DFT results

crystal & space group & system & method & remark & result & measured \\
\hline
N$_{8}$Nb$_{3}$Zr$_{5}$ & Im$\bar{3}$m, No. 229 & - & PBEsol & - & net magnetic moment μ 0.00 Bohr magnetons per atom & - \\
BaLaPd$_{2}$ & P2$_{1}$/m, No. 11 & - & r²SCAN & - & incompressibility 50 GPa & - \\
Al$_{2}$NiPt & Fm$\bar{3}$m, No. 225 & - & r2SCAN+rVV10 & - & volume 13.1 Å3/atom & - \\
CuTe & P$\bar{3}$m1, No. 164 & no spin & optB86b-vdW & - & mass per unit volume 6.47 g cm⁻³; electronic DOS g(E$_{F}$) 0.399 per eV per atom & CuTe (orthorhombic, Pmmn): density 7.09 g/cm³ (298 K) \\
(130)-oriented Lu$_{6}$N$_{20}$Zr$_{13}$ surface & I4/m, No. 87 & - & r²SCAN & - & surface formation energy 1.60 J m⁻² & - \\
BaPtSb & P213 & - & r²SCAN & - & net magnetic moment μ 0.00 Bohr magnetons per atom & - \\
(100)-oriented Cu$_{2}$LiS$_{4}$Sb surface & I$\bar{4}$, No. 82 & - & r2SCAN+rVV10 & - & surface formation energy 0.63 J m⁻² & - \\
O$_{12}$Ra$_{3}$Ta$_{4}$ & Im$\bar{3}$m, No. 229 & - & r²SCAN & - & mass per unit volume 9.74 g cm⁻³; cohesive energy E$_{c}$ 6.80 eV per atom; electronic DOS g(E$_{F}$) 0.186 per eV per atom & - \\
Ca5Sn2As6 & Pbam & - & HSE06 & - & calculated energy band gap 0.80 eV & - \\
BrCs$_{6}$F$_{35}$NbTa$_{5}$ & P1, No. 1 & - & r2SCAN+rVV10 & - & incompressibility 18 GPa & - \\
La$_{3}$N$_{6}$Ti$_{2}$ & I4/mmm, No. 139 & - & r²SCAN & with most of the surface rearranged & average surface energy γ$_{avg}$ of the Wulff particle 1.10 J m⁻²; fraction of the Wulff shape covered by the predominant {hkl} family 47 %; flatness of the crystal's equilibrium form 1; degree of elongation of the equilibrium particle shape 1.05; ECS sphericity 0.94; ΔE$_{f}$ (5 nm particle) -1.504 eV per atom & - \\
LiPbZnTaO6 & R3 & - & r2SCAN+rVV10 & - & calculated energy band gap 2.39 eV & - \\
BMnTa & Pnma, No. 62 & - & r²SCAN & - & formation energy per atom -0.54 eV per atom & - \\
(10$\bar{1}$3)-oriented NiPt$_{2}$Sc$_{3}$ surface & P$\bar{3}$m1, No. 164 & no spin & r²SCAN & - & work function φ 3.51 eV & - \\
ZnH(OH) & P213 & (100) surface & r²SCAN & - & surface formation energy 0.17 J m⁻² & - \\
Ag$_{2}$GeMgO$_{4}$ & I$\bar{4}$, No. 82 & - & HSE06 & - & calculated E$_{g}$ (direct) 2.18 eV; calculated band gap with SOC 1.92 eV & - \\